{"compound": "BN", "space_group": "F-43m", "system": "As on N's site, neutral", "method": "r²SCAN", "As–B distance to the 4 nearest B neighbors [Å]": 1.82, "As–B stretching force constant for the 4 nearest B neighbors [eV/Å²]": 26.1}